Computed values

Ca$_2$RhPt$_3$ (space group R$\bar{3}$m, #166), [1$\bar{1}$00], [0001] shear strain component = +2.25%
functional: PBEsol+DMFT
largest paramagnetic-state d-shell local moment at long times: 0.056 μB
maximum instantaneous local moment of a d shell: 1.124 μB
quasi-particle mass in units of the bare band mass: 1.056

VCdBr$_4$ (space group C2/m, #12)
functional: PBEsol+DMFT
largest paramagnetic-state d-shell local moment at long times: 2.992 μB
maximum instantaneous local moment of a d shell: 3.076 μB

VSTe (space group P$\bar{6}$m2, #187)
functional: PBEsol+DMFT
largest paramagnetic-state d-shell local moment at long times: 0.756 μB
maximum instantaneous local moment of a d shell: 2.008 μB
quasi-particle mass in units of the bare band mass: 1.598

MoAu$_3$ (space group Pmmn, #59)
functional: PBEsol+DMFT
largest paramagnetic-state d-shell local moment at long times: 1.130 μB
maximum instantaneous local moment of a d shell: 2.186 μB
quasi-particle mass in units of the bare band mass: 1.772